Calculated properties

Within rev-vdW-DF2, neutral molybdenum on the selenium site (site 1 of 4) in WMo3Se8 (No. 187) (cell size N_atoms = 36) is found to have a calculated highest occupied to lowest unoccupied eigenvalue gap of 0.000 eV.

A nitrogen dopant on a carbon site (site 3 of 5) in Si6C5Ge (No. 1) (1 in every 10 substituted) was studied in PET-OMAD-S (machine-learned potential), where its substitution energy equals -0.24 eV.

Within rev-vdW-DF2, a sheet of HfSeTe (P3m1) (1 layer) (remark: doubtful) is found to have an E_vac − E_F of 5.00 eV.

In experiments on bulk CaMnBi2 (P4/nmm), the band gap is 0 eV (a metal, no gap). Within r2SCAN, CaMnBi2(100) (No. 129) (9.0 Å thick film) (remark: not the ground state) is found to have a calculated band gap of 0.00 eV.

In experiments on NiSb2 (Pnnm), the formation enthalpy is -74.1 kJ/mol (ε). Within r2SCAN, NiSb2 (No. 58) (remark: doubtful: it includes the strain energy of another functional's geometry) is found to have a formation enthalpy of -0.20 eV per atom.

Within PBEsol, Ti5NbN6(100) (No. 12) (19.1 Å thick film) is found to have an E_vac − E_F of 3.15 eV.

B2 CoAl (Pm-3m) was studied in PBE (remark: doubtful), where its density of electronic states g(E) within roughly 0.4 eV on either side of the Fermi level equals 0.448 states/eV per atom.

Within WC, the (010) surface of Ge2STe (Cm) (8.1 Å film) is found to have a calculated band gap of 0.94 eV.

HfS2(110) (No. 122) (5.8 Å thick film) was studied in PBE (remark: doubtful: the cells may differ in a second way, such as a distortion that only some of them made, so their differences needn't come from the stated change), where its surface energy per unit area equals 0.00 J/m2.

Li2NbBiO6 (No. 148) was studied in SevenNet-l3i5 (machine-learned potential), where its wavenumber of the lowest-lying optical phonon at the Brillouin zone centre (negative if imaginary) equals 112.2 1/cm.

Within r2SCAN, CaCd2P2(11-20) (No. 164) (6.4 Å thick film) is found to have a conduction band minimum below the vacuum level of 3.84 eV.

A phosphorus dopant on a germanium site in SnGe (No. 166) (doped with 12.5% phosphorus) was studied in LAK, where its density of electronic states g(E) within roughly 0.4 eV on either side of the Fermi level equals 0.159 states/eV per atom.